Compound & Symmetry & Case & Theory & Remark & Result \\
\hline
MgO (magnesium oxide) & Fm-3m, #225 & defect pair of N substituting for O and Li substituting for Mg, charge +3, spin 1/2, about Cs symmetry, nucleus: O with 1 N at 1.36 Å and 4 Mg at 2.13 to 2.41 Å, 1.36 Å from the atom with the most spin, mean of 2 alike & DFT-HSE06 & - & net p-electron spin within the atom's projector augmented-wave sphere 0.121 electrons \\
hydroxylated wz-ZnO(0001) with 5.6 OH per nm² in bridging positions & - & band of the Zn-O stretch of OH bonded to Mo and Zn (one mode per cell) at the reacting site after the step O-H* + MoO2Cl2 → O-MoO2Cl* + HCl, slab model with a cell area of 1.1 nm² & DFT-PBEsol & not checked against measurements; the slab has an unscreened polarization field; the product may have lower forms & IR intensity per cell with the field normal to the surface 4.1 km/mol \\
HfZrO4 & Pc & N on O's site, on the O site with 2 Hf + 2 Zr neighbours at a mean 2.19 Å, net spin 0 μB at charge +7 and 1 μB at charge +6, in a metastable form at charge +6 & HISS & it has rearranged away from the named sites; one charge is never the lowest (negative U); an unsure charge correction; a lower structure may be missing; such values missed their lab check & emission bandwidth at 0 K for electron capture by a center of charge +7 0.48 eV \\
gaseous GeN & - & name: germanium mononitride & binary-encounter-Bethe (BEB) theory on G0W0 levels//ωB97X-D3(BJ) & not checked against measurements & electron-impact TICS at 10 eV 0.0412 Å²; electron-impact TICS at 12 eV 0.567 Å²; electron-impact TICS at 15 eV 1.46 Å²; electron-impact TICS at 20 eV 2.85 Å²; electron-impact TICS at 30 eV 4.49 Å²; electron-impact TICS at 50 eV 5.60 Å² \\
gas-phase Ir(hfac)(CO) + HI oxidative addition yielding IrH(hfac)I(CO) & - & hfac: hexafluoroacetylacetonate & PW6B95-D3(BJ)//ωB97X-D3(BJ) & the same calculation in ωB97M-V missed its lab check on transition metals' reaction enthalpies & ΔrH(298 K) -226.7 kJ mol⁻¹ \\
antiferrodistortive strontium titanate & - & Pt substituting for Ti, spin magnetic moments of 1 and 0 μB in charge states +1 and 0, respectively & HSE06 + one-dimensional multiphonon theory & the carrier changes its orbital on the way; depends on the cell's size; may include a distortion of the host itself; from an extrapolated curve; such values missed their lab check badly, and real capture can be far faster & direct MPE hole capture cross section at room temperature (initial charge 0) 5.6e-16 cm²; direct MPE hole capture cross section at 150 K (initial charge 0) 8.4e-16 cm²; direct MPE hole capture cross section at 450 K (initial charge 0) 4.3e-16 cm²; direct multiphonon rate coefficient for hole capture at room temperature into the defect with initial charge q = 0 3.7e-09 cm³/s; Ea(σp) near 300 K, q = 0 before capture -0.02 eV \\
near-interface As vacancy at Al2O3 on As-terminated GaAs(001) & - & 9.4 Å into the GaAs from interface 1, the upper As-terminated (001) face of GaAs against Al2O3, at a site bonded to 4 Ga & DFT-HSE06 & one site in one model; one charge is only metastable; this method missed its lab check & mass-weighted structural difference between the equilibrium geometries in charge states +3 and +1 14.3 amu^½ Å \\
thermal ALD of ZrSi2 on Si-terminated ZrSi2(021) (axes c < a < b) from Zr(N(CH3)2)3Cp, then SiH3N(CH3)2 & - & doses: 10 Pa for 2 s then 100 Pa for 10 s, with 5 s purges & a mean-field microkinetic model on RPBE//rev-vdW-DF2 (worse than guessing on published processes) & this model missed its lab check; the model has no sink for the precursor's carbon, so any that stays limits growth; no growth of ZrSi2; that may be false, as this functional puts deposition too far uphill & net growth per cycle (GPC) of Si at 400 °C 0.00 atoms/nm²; net growth per cycle (GPC) of Zr at 400 °C 0.00 atoms/nm² \\